DFT results

With r²SCAN, we obtain for a free-standing (010) slab, 0.9 nm thick, of TiSi₂ [Cmcm, orthorhombic] (6 atomic layers, Si termination top and bottom, bulk-truncated d12(Si–Ti) = 1.99 Å) (remark: this method missed its lab check on elements' work functions) a workfunction ϕ of 5.24 eV.